Computed values

4H-silicon carbide, Cl–C defect pair (Cl$_{\mathrm{C}}$–C$_{\mathrm{Si}}$), 4H polytype, charge 0, spin 1/2, on the hexagonal site of C and the quasi-cubic site of Si, about Cs symmetry, nucleus: Cl with 3 Si at 2.18 to 2.51 Å, part of the defect, 2.51 Å from the atom with the most spin
functional: PBEsol on HSE06 geometries
remark: the isotropic part lacks core polarization; in a test radical the isotropic part was over 25% off the all-electron value
isotropic ³⁵Cl hyperfine coupling a: 31.0 MHz
axial ³⁵Cl hyperfine coupling b (A∥ = a + 2b): 2.60 MHz

monoclinic ZrO2 (P21/c), Cl on O's site next to Ge on Zr's site, charge 0, spin 1/2, on the O site with 3 Zr at a mean 2.09 Å, about C1 symmetry, nucleus: Cl with 1 Ge at 2.43 Å, 2 Zr at 2.44 to 2.53 Å and 2 O at 2.71 to 2.72 Å, part of the defect, 2.43 Å from the atom with the most spin
functional: PBEsol on HSE06 geometries
remark: this charge is never the stable one; the isotropic part lacks core polarization; in a test radical the isotropic part was over 25% off the all-electron value
isotropic ³⁵Cl hyperfine coupling a: 80.1 MHz
axial ³⁵Cl hyperfine coupling b (A∥ = a + 2b): 13.2 MHz

β-gallium oxide, Cl–Ca defect pair (Cl$_{\mathrm{O}}$–Ca$_{\mathrm{Ga}}$), charge +2, spin 1, on the Ga site with 4 O at a mean 1.84 Å and the O site with 3 Ga at a mean 1.91 Å, about C1 symmetry, nucleus: Cl with 2 Ga at 2.36 Å and 1 Ca at 2.60 Å, part of the defect, 3.13 Å from the atom with the most spin
functional: PBEsol on HSE06 geometries
remark: the isotropic part lacks core polarization; in a test radical the isotropic part was over 25% off the all-electron value
isotropic ³⁵Cl hyperfine coupling a: -0.10 MHz
axial ³⁵Cl hyperfine coupling b (A∥ = a + 2b): 0.73 MHz